Calculated properties

Crystal & Symmetry & System & Theory & Remark & Result & measured \\
\hline
beta-Si$_{3}$N$_{4}$ & - & $\mathrm{Hf_{Si}}$–$\mathrm{Hf_{Si}}$ complex, ground-state configuration in each charge state & DD-r²SCAN & not checked against measurements & (0/−1) thermodynamic transition level above the valence band edge 4.71 eV; linear pressure coefficient of ε(0/-1) − E$_{VBM}$ 11 meV/GPa; d[E$_{C}$ − ε(0/-1)]/dP 3 meV/GPa & - \\
monoclinic HfO$_{2}$ & No. 14 & $\mathrm{Zr_{Hf}}$–$\mathrm{Zr_{Hf}}$ complex, spin state with total moment 0 μB for defect charge 0 and 1 μB for defect charge -1 & DD-r²SCAN & - & (0/−1) thermodynamic transition level above the valence band edge 5.99 eV; (0/−1) thermodynamic transition level below the conduction band edge 0.59 eV & - \\
A-La$_{2}$O$_{3}$ & - & $\mathrm{Co_{La}}$ defect, spin state with total moment 5 μB for defect charge +1 and 4 μB for defect charge 0 & DD-r²SCAN & - & (+1/0) thermodynamic transition level above the valence band edge 1.38 eV; (+1/0) thermodynamic transition level below the conduction band edge 4.65 eV & - \\
magnesium oxide MgO & - & $\mathrm{Re_{Mg}}$ defect, spin state with total moment 1 μB for defect charge +4 and 2 μB for defect charge +3 & HISS & an unsure charge correction; this method missed its lab check & (+4/+3) thermodynamic transition level above the valence band edge 0.61 eV; (+4/+3) thermodynamic transition level below the conduction band edge 7.20 eV & - \\
C & Fd-3m & Zn on C's site, net spin 3 μB at charge +1 and 2 μB at charge 0 & HSE06 & the spin is unsure & (+1/0) thermodynamic transition level above the valence band edge 0.96 eV; (+1/0) thermodynamic transition level below the conduction band edge 4.33 eV & - \\
4H-SiC & - & $\mathrm{F_{C}}$–$\mathrm{C_{Si}}$ complex, hk configuration, Si(h) and C(k) sites, total magnetic moment 0 μ_B for q = +1 and 1 μ_B for q = 0 & r2SCAN & may be a broken-symmetry spin state; this method missed its lab check & (+1/0) thermodynamic transition level above the valence band edge 1.62 eV; (+1/0) thermodynamic transition level below the conduction band edge 0.99 eV & - \\
Ge & - & $\mathrm{N_{Ge}}$–$\mathrm{B_{Ge}}$ complex, spin state with total moment 2 μB for defect charge -2 and 1 μB for defect charge -3 & HISS & one charge is never the lowest (negative U); the spin is unsure; it has rearranged away from the named sites; the pair isn't bound at some charges; this method missed its lab check & (−2/−3) thermodynamic transition level above the valence band edge 0.85 eV; (−2/−3) thermodynamic transition level below the conduction band edge 0.21 eV & - \\
zircon-type ZrSiO$_{4}$ & - & $\mathrm{Pd_{i}}$ defect & HSE06 & a lower state may be missing; less sure for a partly filled d or f shell; the host's gap may be too narrow; this method missed its lab check & (+4/+3) thermodynamic transition level above the valence band edge 0.53 eV; (+4/+3) thermodynamic transition level below the conduction band edge 5.93 eV; (+3/+2) thermodynamic transition level above the valence band edge 1.20 eV; (+3/+2) thermodynamic transition level below the conduction band edge 5.26 eV; (+2/+1) thermodynamic transition level above the valence band edge 2.29 eV; (+2/+1) thermodynamic transition level below the conduction band edge 4.17 eV & - \\
wurtzite GaN & P63mc & interstitial H next to interstitial N, net spin 0 μB at charge +2 and 1 μB at charge +1 & r2SCAN & the pair isn't bound at some charges; one charge would lose its carrier to a band; this method missed its lab check & (+2/+1) thermodynamic transition level above the valence band edge -0.37 eV; (+2/+1) thermodynamic transition level below the conduction band edge 2.74 eV & - \\
α-quartz SiO$_{2}$ & No. 154 & $\mathrm{B_{i}}$ defect, total spin moment of 0 μB in the +1 charge state and 1 μB in the 0 charge state, with a metastable structure in the 0 charge state & HISS & one charge is never the lowest (negative U); this method missed its lab check & (+1/0) thermodynamic transition level above the valence band edge 7.50 eV; (+1/0) thermodynamic transition level below the conduction band edge 1.47 eV & - \\
Si & - & $\mathrm{F_{i}}$–$\mathrm{Zn_{Si}}$ complex, ground-state configuration in each charge state & DD-r²SCAN & - & (0/−1) thermodynamic transition level above the valence band edge 0.42 eV; linear pressure coefficient of ε(0/-1) − E$_{VBM}$ 0 meV/GPa; d[E$_{C}$ − ε(0/-1)]/dP -17 meV/GPa & - \\
rutile SnO$_{2}$ & - & $\mathrm{P_{O}}$ defect, total spin moment of 0 μB in the +7 charge state and 1 μB in the +6 charge state, with a metastable structure in the +6 charge state & HSE06 & it has rearranged away from the named sites; one charge is never the lowest (negative U); an unsure charge correction & (+7/+6) thermodynamic transition level above the valence band edge 1.37 eV; (+7/+6) thermodynamic transition level below the conduction band edge 1.49 eV & - \\
MgAl2O4 spinel & Fd-3m & Pb on Al's site & r²SCAN with HSE06 band edges & spin-orbit coupling matters here, and is left out; a charge may not be stable; the host's gap may be too narrow; this method missed its lab check & (+1/0) thermodynamic transition level above the valence band edge 3.97 eV; (+1/0) thermodynamic transition level below the conduction band edge 3.21 eV; (0/−1) thermodynamic transition level above the valence band edge 4.05 eV; (0/−1) thermodynamic transition level below the conduction band edge 3.13 eV & - \\
aluminum nitride AlN & - & $\mathrm{Hf_{Al}}$–$\mathrm{Hf_{Al}}$ complex, ground-state configuration in each charge state & r2SCAN & the spin is unsure; not checked against measurements & (+1/0) thermodynamic transition level above the valence band edge 3.83 eV; linear pressure coefficient of ε(+1/0) − E$_{VBM}$ 3 meV/GPa; d[E$_{C}$ − ε(+1/0)]/dP 39 meV/GPa & - \\
antiferrodistortive SrTiO$_{3}$ & - & $\mathrm{Tc_{Ti}}$ defect, spin state with total moment 2 μB for defect charge +1 and 3 μB for defect charge 0 & DD-r²SCAN & depends on the cell's size; may include a distortion of the host itself & (+1/0) thermodynamic transition level above the valence band edge 1.72 eV; (+1/0) thermodynamic transition level below the conduction band edge 2.03 eV & - \\
C on S's site in free-standing monolayer MoS2 (2H) under 2% biaxial compression & - & - & dielectric-dependent range-separated hybrid r²SCAN & such values missed their lab check & (0/−1) thermodynamic transition level above the valence band edge 1.63 eV; (0/−1) thermodynamic transition level below the conduction band edge 1.38 eV; vacuum-referenced (0/-1) charge transition level -4.94 eV; (−1/−2) thermodynamic transition level above the valence band edge 3.12 eV; (−1/−2) thermodynamic transition level below the conduction band edge -0.11 eV; vacuum-referenced (-1/-2) charge transition level -3.45 eV & - \\
gallium phosphide GaP & - & $\mathrm{Mn_{i}}$ defect & r²SCAN with HSE06 band edges & a lower state may be missing; less sure for a partly filled d or f shell & (+2/+1) thermodynamic transition level above the valence band edge 1.08 eV; (+2/+1) thermodynamic transition level below the conduction band edge 1.18 eV; (+1/0) thermodynamic transition level above the valence band edge 1.64 eV; (+1/0) thermodynamic transition level below the conduction band edge 0.62 eV & - \\
zinc oxide ZnO & - & $\mathrm{V_{Zn}}$–$\mathrm{N_{O}}$ complex, spin state with total moment 1 μB for defect charge +2 and 2 μB for defect charge +1 & HISS & one charge is never the lowest (negative U); the same atoms are lower as another defect; it has rearranged away from the named sites; this method missed its lab check & (+2/+1) thermodynamic transition level above the valence band edge 1.95 eV; (+2/+1) thermodynamic transition level below the conduction band edge 1.51 eV & - \\
corundum (Al$_{2}$O$_{3}$) & - & $\mathrm{Fe_{i}}$ defect, total spin moment of 0 μB in the +2 charge state and 1 μB in the +1 charge state, with a metastable structure in the +1 charge state & HISS & the spin is unsure; a lower electronic state was found; this method missed its lab check & (+2/+1) thermodynamic transition level above the valence band edge 5.60 eV; (+2/+1) thermodynamic transition level below the conduction band edge 3.85 eV & - \\
HfSiO$_{4}$ & No. 141 & $\mathrm{Ni_{i}}$ defect & G₀W₀@r²SCAN + r²SCAN relaxation energies & a lower state may be missing; less sure for a partly filled d or f shell; an unsure finite-size correction; the carriers may be the host's own; a charge may not be stable; the host's gap may be too narrow; not converged with the cell's size; not checked against measurements & (−2/−4) thermodynamic transition level above the valence band edge 7.44 eV & - \\
ordered Hf$_{0.5}$Zr$_{0.5}$O$_{2}$ & No. 4 & $\mathrm{Ag_{i}}$ defect, alloy with ordered site occupancies & r²SCAN with HSE06 band edges & a lower state may be missing; less sure for a partly filled d or f shell; the carriers may be the host's own; the host's gap may be too narrow; the guest may have taken a host atom's site & (+1/−1) thermodynamic transition level above the valence band edge 4.22 eV; (+1/−1) thermodynamic transition level below the conduction band edge 1.49 eV & - \\
Mg3CdTe4 & P-43m & Ni on Cd's site, an ordered alloy & r²SCAN+rVV10 with HSE06 band edges & spin-orbit coupling matters here, and is left out; less sure for a partly filled d or f shell; the host's gap may be too narrow; this method missed its lab check & (+1/0) thermodynamic transition level above the valence band edge 0.32 eV; (+1/0) thermodynamic transition level below the conduction band edge 2.43 eV; (0/−1) thermodynamic transition level above the valence band edge 1.83 eV; (0/−1) thermodynamic transition level below the conduction band edge 0.92 eV & - \\
BN & F-43m & Cu on B's site, net spin 3 μB at charge +1 and 2 μB at charge 0 & HISS & this method missed its lab check & (+1/0) thermodynamic transition level above the valence band edge 0.92 eV; (+1/0) thermodynamic transition level below the conduction band edge 5.74 eV & - \\
ordered Mg$_{0.5}$Zn$_{0.5}$O & No. 26 & $\mathrm{W_{Zn}}$ defect, alloy with ordered site occupancies & r²SCAN with HSE06 band edges & spin-orbit coupling matters here, and is left out; less sure for a partly filled d or f shell; an unsure finite-size correction; the host's gap may be too narrow & (+4/+3) thermodynamic transition level above the valence band edge 1.10 eV; (+4/+3) thermodynamic transition level below the conduction band edge 2.77 eV; (+3/+2) thermodynamic transition level above the valence band edge 1.97 eV; (+3/+2) thermodynamic transition level below the conduction band edge 1.90 eV & - \\
cuprite Cu$_{2}$O & - & $\mathrm{Mg_{Cu}}$ defect, total spin moment of 1 μB in the 0 charge state and 0 μB in the -1 charge state, with a metastable structure in the -1 charge state & DD-r²SCAN & it has rearranged away from the named sites & (0/−1) thermodynamic transition level above the valence band edge 2.10 eV; (0/−1) thermodynamic transition level below the conduction band edge 0.05 eV & - \\
aluminum arsenide AlAs & - & $\mathrm{Ti_{Al}}$ defect, ground-state configuration in each charge state & DD-r²SCAN & not checked against measurements & (+1/0) thermodynamic transition level above the valence band edge 0.83 eV; linear pressure coefficient of ε(+1/0) − E$_{VBM}$ 16 meV/GPa; d[E$_{C}$ − ε(+1/0)]/dP -34 meV/GPa & - \\
cubic BAs & - & $\mathrm{As_{B}}$ defect, spin state with total moment 1 μB for defect charge +1 and 0 μB for defect charge 0 & r2SCAN & this method missed its lab check & (+1/0) thermodynamic transition level above the valence band edge 0.93 eV; (+1/0) thermodynamic transition level below the conduction band edge 0.45 eV & - \\
W atom inserted into amorphous Si$_{4}$O$_{5}$N$_{2}$ & - & mean over the most stable site of each cell & HSE06 on r²SCAN geometries & not checked against measurements; a learned potential made the glass & (+3/+2) thermodynamic transition level above the valence band edge 0.61 eV; (+2/+1) thermodynamic transition level above the valence band edge 1.62 eV; (+1/0) thermodynamic transition level above the valence band edge 2.46 eV & - \\
an extra Sb atom in amorphous AlN & - & mean over cells' lowest sites & HSE06 on r²SCAN geometries & not checked against measurements; a learned potential made the glass & (+3/+2) thermodynamic transition level above the valence band edge 0.73 eV; (+2/+1) thermodynamic transition level above the valence band edge 0.90 eV; (+1/−1) thermodynamic transition level above the valence band edge 2.67 eV & - \\
corundum-type Ga$_{2}$O$_{3}$ & - & $\mathrm{Be_{Ga}}$ defect & DD-RSH-CAM & a charge may not be stable; the carriers may be the host's own; the host's gap may be too wide; this method missed its lab check & (+3/+2) thermodynamic transition level above the valence band edge 1.70 eV; (+3/+2) thermodynamic transition level below the conduction band edge 4.20 eV & - \\
quartz-type GeO$_{2}$ & - & $\mathrm{Se_{O}}$ defect & G₀W₀@r²SCAN + r²SCAN relaxation energies & an unsure finite-size correction; a charge may not be stable; the host's gap may be too narrow; not converged with the cell's size; not checked against measurements & (+3/+2) thermodynamic transition level above the valence band edge 1.83 eV & - \\
cadmium telluride CdTe & - & $\mathrm{Sn_{Cd}}$ defect & DD-RSH-CAM & spin-orbit coupling matters here, and is left out & (+2/+1) thermodynamic transition level above the valence band edge 0.88 eV; (+2/+1) thermodynamic transition level below the conduction band edge 1.09 eV; (+1/0) thermodynamic transition level above the valence band edge 1.19 eV; (+1/0) thermodynamic transition level below the conduction band edge 0.78 eV & CdTe (F-43m): defect level above the valence band 0.8 eV (for Sn, deep donor, Sn2+/3+ level), defect level below the conduction band 0.85 eV (for Sn, deep donor, Cd site) \\